Computed values

Task: estimate the r2SCAN+rVV10 result for HgPbAg<sub>2</sub>Cl<sub>6</sub> [R-3, rhombohedral] (spin-paired calculation).
Answer: E<sub>f</sub> -0.90 eV/atom